Calculated properties

Q: What does r2SCAN on r2SCAN+rVV10 geometries give for a surface Hf atom (bonded to 5 O and N, and to O of the adsorbate; 1.2 Å below the adsorbate-free surface's top heavy atom) beside intact adsorbed EtOH on HfO2(001) (monoclinic, aminated, 3.8 bridging NH2 + 3.8 bridging OH per nm²) (surface coverage 0.95 nm⁻²) (remark: the surface is metastable, as it has a lower form)?
A: The ground-state QTAIM charge of Hf is 2.61 e and the final-state partial charge on Hf from Bader analysis, including the charge of the core hole is 2.75 e.